Calculated properties

compound	symmetry	case	theory	result
Mo3SiB2	I-4m2	no spin	r2SCAN	D_calc 8.13 g cm⁻³; E_coh per atom 6.13 eV atom⁻¹; electronic DOS g(EF) 0.374 per eV per atom
Tl23Cu8MoIBr47	No. 1	-	r2SCAN+U+rVV10	bulk modulus B 30 GPa
Mg6VMn3Fe5H30	No. 1	neutral Mn vacancy (Vac_{Mn}), in the manganese-rich limit	r2SCAN	formation enthalpy 1.03 eV
Sb4As2Te3	P-3m1	-	r2SCAN+D4	magnetization M 0.00 μB/atom
ZnAl	No. 166	-	r2SCAN	formation energy with respect to competing phases 22 meV/atom; electronic DOS g(EF) 0.29 per eV per atom
La4GaIr3O12	No. 2	-	r2SCAN	average volume per atom 12.5 Å3/atom
V5Cr2Hg2	I4/mmm	-	r2SCAN	maximum local magnetic moment 2.69 μB; Js 0.18 T; modulus of the electron spin polarization P(EF) 16 %
VRu3Ir2	No. 63	-	r2SCAN	D_calc 15.02 g cm⁻³; formation energy with respect to competing phases 11 meV/atom; E_coh per atom 6.58 eV atom⁻¹; electronic DOS g(EF) 0.69 per eV per atom
ordered In0.5Ga0.5N	No. 115	-	r2SCAN	formation energy per atom -0.30 eV atom⁻¹
LiSrCdInSe4	No. 82	-	DD-RSH-CAM with spin-orbit coupling	calculated band gap 2.89 eV
Co3Pt7Ga2	Immm	-	r2SCAN	formation energy per atom -0.33 eV atom⁻¹
ordered Hf0.75Zr0.25O2	No. 15	-	HSE06	calculated band gap 5.93 eV
ordered ZrGe0.125Si0.875	No. 5	-	r2SCAN	average volume per atom 17.8 Å3/atom
CaMg2Mn2(CN2)5	C2/m	-	r2SCAN+rVV10	formation energy per atom -0.66 eV atom⁻¹
Ti2Sb3S4	No. 2	-	r2SCAN+D3	formation energy per atom -0.98 eV atom⁻¹
dinickel boride	No. 140	(211) slab, spin polarisation off	r2SCAN	surface formation energy 2.41 J m⁻²
SrCa3Se2S2	No. 139	-	r2SCAN+rVV10	average volume per atom 25.5 Å3/atom
PbCd2S3	No. 31	carriers: holes	HSE06 with spin-orbit coupling where it matters, averaged at 300 K, over all directions	avg. mh* at the HSE06 level 0.69 mₑ
NaMn6Ti8O24	No. 47	-	HSE06	calculated band gap 1.46 eV
Ni2Cd3Ge	No. 227	-	HSE06	calculated band gap 0.00 eV
ScMo3B8	No. 69	(021) slab	r2SCAN	E_vac − EF 4.53 eV
Na5TlC12(BH4)2	No. 164	-	r2SCAN+rVV10	weighted surface energy of the Wulff shape 0.46 J m⁻²; fraction of the Wulff shape covered by the predominant {hkl} family 73 %; degree of flatness of the equilibrium particle shape 6.48; elongation of the Wulff shape 1; nanoparticle formation energy (size 5 nm) -0.086 eV atom⁻¹
Sc5O7	No. 12	-	r2SCAN+rVV10	magnetization M 0.00 μB/atom
TaW30N48	No. 162	-	r2SCAN	formation energy per atom -0.50 eV atom⁻¹